Computed values

When LaYAl2O6 in Pbcm (face: (0 0 1)) is calculated with DFT-r2SCAN, the surface energy of the lowest termination of (001) is 1.53 J/m². When Sm9Si2As8 in R-3m, no. 166 (face: (0 0 1), element: Si) is calculated with DFT-r2SCAN, the surface energy of the lowest termination of (001) is 1.27 J/m², the work function of the lowest termination of (001) is 4.88 eV and the share of Si in (001) as seen from above is 84 %. We ran r2SCAN+rVV10 on Ga2GeTe in P-4m2, no. 115 (face: (0 0 1)) and found that its surface energy of the lowest termination of (001) is 0.71 J/m². We ran DFT-r2SCAN on Y2Zr5N8 in R-3m (face: (0 0 1)) and found that its surface energy of the lowest termination of (001) is 0.63 J/m² and its work function of the lowest termination of (001) is 3.53 eV. When yttrium zirconium vanadium oxide (YZr2VO8) in I-4, no. 82 is calculated with DFT-r2SCAN, the surface energy of the lowest termination of (001) is 1.41 J/m². When Sc4Ni2Sr3Ba2Si2O10 in I4/mmm, no. 139 (face: (0 0 1)) is calculated with DFT-r2SCAN, the surface energy of the lowest termination of (001) is 1.04 J/m² and the work function of the lowest termination of (001) is 1.80 eV. We ran DFT-r2SCAN on barium yttrium scandium telluride (BaYSc4Te8) in P2/m, no. 10 (face: (0 0 1)) and found that its surface energy of the lowest termination of (001) is 0.38 J/m².